Simulation summary

Crystal  Symmetry  Theory  Result
RbMg2In2Cl7  C2/m, no. 12  r²SCAN+rVV10  quadrupole coupling size (Mg) 1.44 MHz; highest NQR line (Mg) 0.433 MHz; field gradient Vzz (In) -3.10 ×10²¹ V/m²; field gradient's asymmetry (In) 0.79; quadrupole coupling size (In) 57.9 MHz; highest NQR line (In) 9.13 MHz
La2ScRhO6  P2_1/c, no. 14  r²SCAN with spin–orbit coupling  r2SCAN gap with the coupling 2.06 eV
YNiGaAl3  Cmcm, no. 63  r²SCAN  reflectance (450 nm) 57 %; reflectance (550 nm) 56 %; reflectance (633 nm) 56 %; reflectance (650 nm) 56 %
olivine LiNiPO4  -  r²SCAN+U  mean spins with what they induce (Ni) 2 μB